Computed values

crystal & symmetry & theory & magnon speed by linear response [km/s] \\
\hline
VO & Pmmn & r2SCAN linear response & 93.0 \\
tetragonal F$_6$K$_2$NiPt & No. 83 & r2SCAN linear response & 74.7 \\
MnGeN2 & I-42d & r2SCAN linear response & 38.0 \\
tetragonal Cu$_2$O$_3$Sr & No. 141 & r2SCAN linear response & 187.4 \\
trigonal Mn$_2$N$_2$Sr & No. 164 & r2SCAN linear response & 45.6 \\
orthorhombic CoF$_4$K & No. 63 & r2SCAN linear response & 29.9 \\